{"formula": "VSnO4", "sg": "I41md", "xc": "HSEsol", "remark": "doubtful: the cell and its end members may not have kept one structure", "energy of mixing from SnO2 and VO2 in the P42/mnm structure [meV/atom]": 12.43}